Calculated properties

formula; symmetry; system; theory; remark; defect formation enthalpy ΔHf [eV]
molybdenite (MoS2); P6_3/mmc; neutral S vacancy, 24-atom supercell, Mo-rich conditions; PET-OMat-S+D3(BJ) (machine-learned potential); -; 1.9
Bi2O2Se; I4/mmm; neutral antisite Bi on the Se sublattice, 25-atom host supercell, chemical potentials taken from the elemental phases; DFT-PBEsol; doubtful: it includes the strain energy of another functional's geometry; 2.5
ZrWN2; P3; neutral W vacancy (site 3 of 3), 36-atom cell, from the pure elements; LAK; doubtful: it includes the strain energy of another functional's geometry; 3.1
Sm-type Li; -; neutral Li interstitial, 48-atom host supercell, chemical potentials taken from the elemental phases; MEAM (force field); -; 0.7
Ni3InBi; P-6m2; neutral In vacancy, 30-atom cell, from the pure elements; DFT-PBE; doubtful; 2.5
SnSiO4; I41/amd; neutral O vacancy, 36-atom cell, from the pure elements; SevenNet-0 (machine-learned potential); -; 5.2
rock salt PbTe; -; neutral antisite Pb on the Te sublattice, 32-atom supercell, Te-rich conditions; DFT-PBEsol; doubtful; 2.9
BaTi2As2O; P4/mmm; neutral As interstitial, 24-atom host supercell, chemical potentials taken from the elemental phases; PET-OMat-S (machine-learned potential); -; 1.5